Simulation summary

Formula & Space group & System & Functional & Remark & Result \\
\hline
pseudomorphic Ni overlayer on Pt(110) & - & - & rev-vdW-DF2 & the same calculation in r2SCAN+rVV10 missed its lab check on wetting; the program warned about an electronic state & first-layer binding energy per atom with respect to isolated gas-phase atoms (positive if bound) 5.03 eV \\
TiO2 with a rutile-type crystal structure & - & (111) epi film, 50% of full strain to RhO2, SG C2/m, ideal rutile axes a ≤ b, single domain, 0 K, const. strain & r2SCAN+rVV10 with PBEsol's Born charges and ε∞ & this method missed its lab check; its symmetry isn't settled; undoped rutile TiO2 comes out much too soft & lowest principal value of the static dielectric constant κ 126; middle principal value of the diagonalised static permittivity tensor 261; highest principal value of the static permittivity tensor 369 \\
MgO(111) after surface hydroxylation, with 13.1 OH/nm² in bridging positions & - & adsorbed product of the step OH* + aniline → NHPh* + H2O, surface coverage 1.09 nm⁻² & r2SCAN on r2SCAN+rVV10 geometries & the product may have lower forms & ΔE_vac (adsorbate-covered minus adsorbate-free surface) 1.39 eV \\
orthorhombic InAu3 & Pmmn & top-surface normal (100), J ∥ [001], single crystal, p = 0, b > a setting & r2SCAN + a Boltzmann size-effect model & not checked against measurements; its bulk resistivity comes from a calculation that missed its lab check & film resistivity ρ at t = 5 nm, T = 295 K 22.5 μΩ-cm; film resistivity ρ at t = 10 nm, T = 295 K 18.0 μΩ-cm; film resistivity ρ at t = 20 nm, T = 295 K 15.4 μΩ-cm \\
decomposition of chemisorbed or physisorbed CH3CH2CH2 to surface-bound CH3CHCH2 and H on Al/Co-terminated CoAl(110) & - & - & harmonic transition-state theory on rev-vdW-DF2 & this method missed its lab check on barriers & base-10 logarithm of the forward reaction rate constant in s⁻¹ at 200 °C 12.1; base-10 logarithm of the forward reaction rate constant in s⁻¹ at 300 °C 12.1; base-10 logarithm of the forward reaction rate constant in s⁻¹ at 400 °C 12.1; log₁₀(k_−1/s⁻¹), reverse step, per site with θ = 1 for each reacting adsorbate, T = 300 °C 4.9 \\
amorphous In-Ga-Zn oxide (In:Ga:Zn = 1:3:6) & - & Zn atom (bonded to 4 O and 1 H; to 4 O without the defect; 2.22 Å from the defect) at an O vacancy holding one H (charge -1; as H on metal; the missing O was bonded to 2 Ga and 2 Zn; nearest metals Ga at 1.3 Å, Zn at 1.8 Å, Zn at 2.0 Å, Zn at 3.1 Å and Ga at 3.6 Å) & HSE06 on r2SCAN geometries & such values missed their lab check; a learned potential made the glass; metals trap two of the electrons, and in HSE06 such forms are almost never as stable as charge +1; includes a lasting rearrangement of the glass & QCC C_Q for Zn-67 22.1 MHz \\
the reaction Mo(C6H6)(CO)3(g) → Mo(s) + C6H6(g) + 3 CO(g) & - & - & r2SCAN+rVV10//rev-vdW-DF2 & this method missed its lab check, putting depositions too far uphill & electronic reaction energy ΔEr 2.46 eV; Gibbs free energy change at 200 °C for gaseous reactants and products each at 1 bar 0.21 eV; Gibbs free energy change at 300 °C for gaseous reactants and products each at 1 bar -0.23 eV; Gibbs free energy change at 400 °C for gaseous reactants and products each at 1 bar -0.65 eV \\
zinc-blende InP & F-43m & interstitial Cu, charge +1, no free-carrier scattering, 1e20 defects/cm³, 300 K, relaxation-time approximation & HSE06 (partly with r2SCAN force constants) + T-matrix and Boltzmann transport & the same calculation in r2SCAN missed its lab check on dopants that give free carriers; the defect's scattering is probably a little low; rough, as it relaxed to another structure than r2SCAN's; that move may be an artifact of one k-point & phonon frequency f_50 at 50% of the accumulated κph 1.2 THz; phonon mean free path Λ corresponding to a normalized cumulative thermal conductivity of 50% 260 nm \\